PBEsol+DMFT run on CoCuAl (#216) finished: largest lasting moment of a d shell in the paramagnet = 0.456 μB, largest instantaneous moment of a d shell = 1.480 μB